Simulation summary

Crystal  Space group  Theory  Mean electron effective mass [m_e]
ordered In0.5Ga0.5SnO3  R3, #146  DFT-PBE  1.09